Simulation summary

| crystal | symmetry | theory | result |
|---|---|---|---|
| EuMo2Ge2N | P4/mmm | r²SCAN | bare plasma frequency ωpl 3.51 eV; root-mean-square Fermi velocity 3.49 ×10⁵ m/s; ρ0λ product 15.7 ×10⁻¹⁶ Ω m²; lowest plasma frequency ωp 2.74 eV; max. plasma freq. 3.83 eV; figure of merit ρλ along the optimal transport axis 13.4 ×10⁻¹⁶ Ω m² |
| Al1 Y1 Zn1 | Pnma | r²SCAN | bare plasma frequency ωpl 3.37 eV; root-mean-square Fermi velocity 4.43 ×10⁵ m/s; ρ0λ product 21.0 ×10⁻¹⁶ Ω m²; lowest plasma frequency ωp 2.99 eV; max. plasma freq. 3.79 eV; figure of merit ρλ along the optimal transport axis 17.6 ×10⁻¹⁶ Ω m² |
| Nd2 Ni1 O4 | Cmce | r²SCAN+U | elastic modulus c11 233 GPa; elastic modulus c12 101 GPa; elastic modulus c13 109 GPa; elastic modulus c22 295 GPa; elastic modulus c23 120 GPa; elastic modulus c33 208 GPa |
| BaMg4In8 | I4/mmm | r²SCAN | CIE 1976 lightness 89; a* 0.00; color parameter b* -2; metric chroma C*ab 2 |